Formula & Space group & System & Functional & Remark & E$_{form}$ [eV] \\
\hline
La2Au3AgSi4 & P-4m2 & neutral O interstitial, 30-atom cell, from the pure elements & MACE-MPA-0 (machine-learned potential) & - & -2.93 \\
Mg3La4 & Cmmm & neutral La vacancy (14-fold site), 28-atom cell, Mg-rich & optB88-vdW & doubtful: it includes the strain energy of another functional's geometry & 1.17 \\
CaAuF$_{4}$ & I4/mcm & neutral V$_{Au}$ defect, 24-atom cell, from the pure elements & r2SCAN+D3(BJ)-ATM+SOC & - & 0.14 \\
Ga$_{6}$PAs$_{2}$Sb$_{3}$ & P3m1 & neutral O$_{i}$ defect, 48-atom cell, from the pure elements & DFT-LDA & doubtful: it includes the strain energy of another functional's geometry & -1.46 \\
VPd5As & P4/mmm & neutral As vacancy, 28-atom cell, from the pure elements & DFT (PBEsol) & - & 1.75 \\
LaY$_{4}$Se$_{5}$ & R$\bar{3}$m & neutral V$_{Y}$ defect (site 1 of 2), 30-atom cell, from the pure elements & hybrid DFT (HSE06) & doubtful: it includes the strain energy of another functional's geometry & 0.49 \\
Sn$_{2}$PtS$_{5}$Se & - & neutral V$_{Sn}$ defect (next to 5 S and 1 Se) in a sheet, 27-atom cell, from the pure elements & r2SCAN+SOC & doubtful: it includes the strain energy of another functional's geometry & 4.21 \\
Mg$_{3}$NbCo$_{8}$ & P3m1 & neutral Co$_{Mg}$ defect (next to 12 Co, 3 Mg and 1 Nb), 36-atom cell, from the pure elements & DFT (PBEsol) & - & 0.80 \\
ordered GaAs$_{0.6}$Sb$_{0.4}$ & Cm & neutral V$_{Ga}$ defect (next to 4 As), 30-atom cell, from the pure elements & DFT-LDA & doubtful: it includes the strain energy of another functional's geometry & 3.08 \\
RhPd$_{3}$ & Pm$\bar{3}$m & neutral V$_{Rh}$ defect, 32-atom cell, Rh-rich & DFT (PBEsol) & - & 1.18 \\
MgLa$_{3}$O & Pm$\bar{3}$m & neutral Mg$_{La}$ defect, 40-atom cell, from the pure elements & r2SCAN+SOC & doubtful: it includes the strain energy of another functional's geometry & 0.98 \\
Ga2BP3 & P3m1 & neutral B vacancy (site 1 of 2), 48-atom cell, from the pure elements & DFT (r2SCAN) & doubtful & 1.99 \\
ordered Mg$_{0.5}$Hg$_{0.5}$Se & Pmn2$_{1}$ & neutral V$_{Mg}$ defect, 32-atom cell, from the pure elements & MACE-MPA-0 (machine-learned potential) & - & 3.35 \\
Rb$_{2}$LiTiCl$_{6}$ & P$\bar{3}$m1 & neutral V$_{Rb}$ defect, 30-atom cell, from the pure elements & DFT (PBEsol) & - & 2.54 \\
LaYAuZn & F-43m & neutral La-on-Au antisite, 32-atom cell, from the pure elements & r2SCAN+SOC & - & 2.44 \\
AgAuSn & F$\bar{4}$3m & neutral V$_{Ag}$ defect, 24-atom cell, from the pure elements & PET-OMAD-S (machine-learned potential) & - & 0.46 \\
Ga$_{2}$B$_{5}$N$_{6}$As & Cm & neutral V$_{N}$ defect (site 5 of 6), 42-atom cell, from the pure elements & MS1 & doubtful: it includes the strain energy of another functional's geometry & 2.84 \\
ordered Mg$_{0.5}$Zn$_{0.5}$S$_{0.75}$Te$_{0.25}$ & P3m1 & neutral F$_{i}$ defect, 32-atom cell, from the pure elements & DFT (r2SCAN) & - & -4.03 \\
Sc6AlSn & P4/mmm & neutral Al-on-Sn antisite, 32-atom cell, from the pure elements & DFT (r2SCAN) & - & 0.71 \\
AgCuIn$_{2}$Bi$_{2}$ & F222 & neutral V$_{Ag}$ defect, 36-atom cell, from the pure elements & SevenNet-l3i5 (machine-learned potential) & - & -0.03 \\
Fe2Ge3 & P-4c2 & neutral C interstitial, 40-atom cell, Ge-rich & DFT (PBEsol) & - & 3.19 \\
ordered Cd$_{0.4}$Zn$_{0.6}$S & Cm & neutral V$_{Cd}$ defect (site 1 of 2), 30-atom cell, from the pure elements & r2SCAN+D4 & - & 4.41 \\
NbRu$_{3}$Co$_{2}$Al$_{4}$ & P4mm & neutral V$_{Ru}$ defect (next to 8 Al, 1 Co and 5 Ru), 40-atom cell, from the pure elements & DFT (r2SCAN) & doubtful & 1.69 \\
Pd$_{3}$Sn & I4/mmm & neutral Sn$_{Pd}$ defect (site 2 of 2), 32-atom cell, Pd-rich & OFR2 & doubtful: it includes the strain energy of another functional's geometry & 2.94 \\